Simulation summary

A Ga atom (bonded to 5 O at 1.89 to 2.04 Å) in non-crystalline In–Ga–Zn oxide with [In]:[Ga]:[Zn] = 2:3:1 (quenched structure 8, no defects) was studied in LAK on r2SCAN geometries (remark: such values missed their lab check; a learned potential made the glass; the sign means little, as η is near 1), where its ⁷¹Ga NMR quadrupolar coupling parameter C_Q equals -16.6 MHz. Within LAK on r2SCAN geometries, a Ga atom (bonded to 4 O at 1.77 to 1.91 Å) in amorphous GaZnO_x (Ga/Zn = 1/1) (quenched structure 8, no defects) (remark: such values missed their lab check; a learned potential made the glass) is found to have a ⁷¹Ga NMR quadrupolar coupling parameter C_Q of -17.3 MHz. Within DFT-r2SCAN, a Ga atom (bonded to 4 O; 3.20 Å from the defect) at an O vacancy holding one H (charge +1; as H on metal; the missing O was bonded to 3 Ga; nearest metals Ga at 1.9 Å, Ga at 2.3 Å, Ga at 2.7 Å, Ga at 2.9 Å and Ga at 2.9 Å) in amorphous InGaO_x (In/Ga = 1/2) (remark: such values missed their lab check; a learned potential made the glass) is found to have a ⁷¹Ga NMR quadrupolar coupling parameter C_Q of -20.1 MHz and an EFG tensor asymmetry of 0.42. A Ga atom (bonded to 4 O at 1.79 to 1.88 Å) in amorphous InGaO_x (In/Ga = 1/5) (quenched structure 3, no defects) was studied in r2SCAN with semicore states (remark: such values missed their lab check; a learned potential made the glass), where its ⁷¹Ga NMR quadrupolar coupling parameter C_Q equals -14.0 MHz. Within r2SCAN with semicore states, a Ga atom (bonded to 5 O at 1.86 to 1.98 Å) in amorphous In-Ga oxide (In:Ga = 3:1) (defect-free, quenched sample 6) (remark: such values missed their lab check; a learned potential made the glass; the sign means little, as η is near 1) is found to have a ⁷¹Ga NMR quadrupolar coupling parameter C_Q of -10.2 MHz. A Ga atom (bonded to 4 O; 3.30 Å from the defect) at interstitial H (charge +1; as a hydroxyl; nearest metals Ga at 2.4 Å, Ga at 2.7 Å, Ga at 3.1 Å, Ga at 3.3 Å and Ga at 3.3 Å) in glassy Ga₂O₃ was studied in LAK on r2SCAN geometries (remark: such values missed their lab check; a learned potential made the glass), where its ⁷¹Ga NMR quadrupolar coupling parameter C_Q equals 35.7 MHz. Within HSE06 on r2SCAN geometries, a Ga atom (bonded to 4 O; 2.37 Å from the defect) at interstitial H (charge -1; as a hydroxyl; nearest metals Ga at 2.4 Å, Zn at 2.4 Å, Zn at 2.5 Å, Zn at 2.6 Å and Zn at 2.7 Å) in amorphous GaZnO_x (Ga/Zn = 1/2) (remark: such values missed their lab check; a learned potential made the glass; metals trap two of the electrons, and in HSE06 such forms are almost never as stable as charge +1) is found to have a ⁷¹Ga NMR quadrupolar coupling parameter C_Q of 19.2 MHz. A Ga atom (bonded to 5 O; to 4 O without the defect; 2.50 Å from the defect) at interstitial H (charge +1; as a hydroxyl; nearest metals Ga at 2.3 Å, Zn at 2.4 Å, Ga at 2.5 Å, Ga at 2.5 Å and Zn at 2.6 Å) in amorphous Ga-Zn oxide (Ga:Zn = 2:1) was studied in LAK on r2SCAN geometries (remark: such values missed their lab check; a learned potential made the glass), where its ⁷¹Ga NMR quadrupolar coupling parameter C_Q equals -15.5 MHz.